{"formula": "tetragonal SrHf3O6", "sg": "P4/mmm, no. 123", "xc": "GGA-PBE", "remark": "doubtful: it includes the strain energy of another functional's geometry", "E_form [eV atom⁻¹]": -2.8}
{"formula": "orthorhombic NaIO2Br2", "sg": "Cmcm, no. 63", "xc": "SevenNet-0 (machine-learned potential)", "remark": "doubtful: it relaxed to a cell whose proportions differ from the given one's by over 8%", "E_form [eV atom⁻¹]": -0.7}